Computed values

gas-phase dissociative attachment (e + In(NH3) → NH3 + In⁻) was studied in B2GP-PLYP-D3(BJ)//ωB97X-D3(BJ) (remark: not checked against measurements; an atom's spin-orbit lowering may be too small), where its thermodynamic energy threshold E_thr at 0 K equals 0.04 eV. Within CCSD(T)//ωB97X-D3(BJ), the gas-phase dissociative ionization e⁻ + ZnEtCl → ZnEt + Cl⁺ + 2 e⁻ (remark: not checked against measurements) is found to have a thermodynamic energy threshold E_thr at 0 K of 17.60 eV. Within PBE0-D3(BJ)//ωB97X-D3(BJ), the gas-phase dissociative ionization e⁻ + Hf(OH)2 → Hf(OH) + OH⁺ + 2 e⁻ (remark: not checked against measurements) is found to have a thermodynamic energy threshold E_thr at 0 K of 18.41 eV. the ionizing electron–molecule collision e + Mo(PF3) → PF3 + Mo⁺ + 2e in the gas phase was studied in ωB97M-V//ωB97X-D3(BJ) (remark: not checked against measurements; a ground state's spin is unsure), where its thermodynamic energy threshold E_thr at 0 K equals 6.96 eV. Within B2GP-PLYP-D3(BJ)//ωB97X-D3(BJ), the gas-phase dissociative electron attachment e⁻ + HfCp2H → HfCpH⁻ + Cp (remark: not checked against measurements; spin-contaminated) is found to have a thermodynamic energy threshold E_thr at 0 K of 4.77 eV. e + GeO(OH)2 → O + Ge(OH)2+ + 2e (dissociative ionization, gas phase) was studied in B2GP-PLYP-D3(BJ)//ωB97X-D3(BJ) (remark: not checked against measurements), where its thermodynamic energy threshold E_thr at 0 K equals 13.18 eV. Within r2SCAN-D4//ωB97X-D3(BJ), the gas-phase dissociative electron attachment e⁻ + SiCl3(OMe) → SiCl3 + OCH3⁻ (remark: not checked against measurements) is found to have a thermodynamic energy threshold E_thr at 0 K of 3.27 eV. Within B2GP-PLYP-D3(BJ)//ωB97X-D3(BJ), the gas-phase dissociative electron attachment e⁻ + WO2(OH)2 → WO2(OH) + OH⁻ (remark: not checked against measurements) is found to have a thermodynamic energy threshold E_thr at 0 K of 3.44 eV. Within PBE0-D3(BJ)//ωB97X-D3(BJ), the gas-phase dissociative ionization e⁻ + TeH(SiMe3) → TeH + SiMe3⁺ + 2 e⁻ (remark: not checked against measurements) is found to have a thermodynamic energy threshold E_thr at 0 K of 9.13 eV. Within ωB97M-V//ωB97X-D3(BJ), the gas-phase dissociative electron attachment e⁻ + HfCl4(OH2) → HfCl3(OH2) + Cl⁻ (remark: not checked against measurements) is found to have a thermodynamic energy threshold E_thr at 0 K of 1.55 eV. Within ωB97M-V//ωB97X-D3(BJ), the electron-attachment-induced cleavage of vapor-phase C5F12 into neutral CF3CF2CF2CF2CF2 and the atomic fluorine anion (parent molecule: perfluoropentane) (remark: not checked against measurements) is found to have a thermodynamic energy threshold E_thr at 0 K of 1.98 eV. Within CCSD(T)//ωB97X-D3(BJ), the electron-attachment-induced cleavage of vapor-phase ScCl2(SH) into neutral ScCl(SH) and the atomic chlorine anion (remark: not checked against measurements) is found to have a thermodynamic energy threshold E_thr at 0 K of 1.80 eV. Within PBE0-D3(BJ)//ωB97X-D3(BJ), the gas-phase dissociative ionization e⁻ + InHMe2 → InMe2 + H⁺ + 2 e⁻ (remark: not checked against measurements) is found to have a thermodynamic energy threshold E_thr at 0 K of 16.52 eV. the gas-phase ion-pair formation e⁻ + Co(C2H4)2 → Co(C2H4)⁻ + C2H4⁺ + e⁻ was studied in CCSD(T)//ωB97X-D3(BJ) (remark: not checked against measurements; a ground state's spin is unsure), where its thermodynamic energy threshold E_thr at 0 K equals 11.87 eV. Within B2GP-PLYP-D3(BJ)//ωB97X-D3(BJ), dissociative ionization of gaseous Sc(SH)2 by electron impact to give Sc(SH) + SH⁺ + 2 e⁻ (remark: not checked against measurements; a ground state's spin is unsure) is found to have a thermodynamic energy threshold E_thr at 0 K of 14.13 eV. Within CCSD(T)//ωB97X-D3(BJ), the gas-phase dissociative ionization e⁻ + AlF(NH2)2 → AlF(NH2)⁺ + NH2 + 2 e⁻ (remark: not checked against measurements) is found to have a thermodynamic energy threshold E_thr at 0 K of 12.20 eV. the gas-phase dissociative electron attachment e⁻ + Zr(NH2)(NMe2)2 → Zr(NH2)(NMe2) + NMe2⁻ was studied in B2GP-PLYP-D3(BJ)//ωB97X-D3(BJ) (remark: not checked against measurements; a ground state's spin is unsure), where its thermodynamic energy threshold E_thr at 0 K equals 3.65 eV. Within B2GP-PLYP-D3(BJ)//ωB97X-D3(BJ), the gas-phase dissociative electron attachment e⁻ + GaMe2(NMe3) → GaMe2⁻ + NMe3 (remark: not checked against measurements) is found to have a thermodynamic energy threshold E_thr at 0 K of -0.13 eV. the gas-phase EI fragmentation pathway NiCl2(PH3) + e⁻ → NiCl(PH3) + Cl⁺ + 2e⁻ was studied in ωB97M-V//ωB97X-D3(BJ) (remark: not checked against measurements; the double hybrid and the other functionals disagree), where its thermodynamic energy threshold E_thr at 0 K equals 15.83 eV. the gas-phase dissociative electron attachment e⁻ + ZnCl(NH2) → ZnCl⁻ + NH2 was studied in PBE0-D3(BJ)//ωB97X-D3(BJ) (remark: not checked against measurements), where its thermodynamic energy threshold E_thr at 0 K equals 1.30 eV. the gas-phase EI fragmentation pathway GeCl4(NH3) + e⁻ → GeCl3(NH3) + Cl⁺ + 2e⁻ was studied in PBE0-D3(BJ)//ωB97X-D3(BJ) (remark: not checked against measurements), where its thermodynamic energy threshold E_thr at 0 K equals 16.27 eV. the gas-phase dissociative electron attachment e⁻ + InCl2(Me-amd) → InCl2⁻ + Me-amd (Me-amd: N,N'-dimethylacetamidinato) was studied in PBE0-D3(BJ)//ωB97X-D3(BJ) (remark: not checked against measurements), where its thermodynamic energy threshold E_thr at 0 K equals 0.14 eV. the gas-phase dissociative ionization e⁻ + ZnMe(OH) → Zn(OH)⁺ + CH3 + 2 e⁻ was studied in B2GP-PLYP-D3(BJ)//ωB97X-D3(BJ) (remark: not checked against measurements), where its thermodynamic energy threshold E_thr at 0 K equals 11.82 eV. Within B2GP-PLYP-D3(BJ)//ωB97X-D3(BJ), the gas-phase dissociative ionization e⁻ + CHF2Cl → CF2Cl + H⁺ + 2 e⁻ (remark: this method's mean absolute error is over its lab check's limit) is found to have a thermodynamic energy threshold E_thr at 0 K of 17.79 eV.